Computed values

Pb6SnSe7 [I4/mmm] / r2SCAN+SOC (remark: doubtful: it includes the strain energy of another functional's geometry) / formation enthalpy: -0.54 eV/atom
ZrHfS₄ [#156] / PBE (remark: doubtful: it includes the strain energy of another functional's geometry) / formation enthalpy: -1.62 eV/atom